Computed values

| Crystal | Symmetry | Method | Remark | d ln μ/d ln V of the magnetic moment μ | B [GPa] |
|---|---|---|---|---|---|
| tetragonal PtPd2V | P4/mmm | r2SCAN | - | 1.52 | 197 |
| tetragonal Mn12Ho | I-4m2 | r2SCAN | 4f moments left out | 0.73 | 67.1 |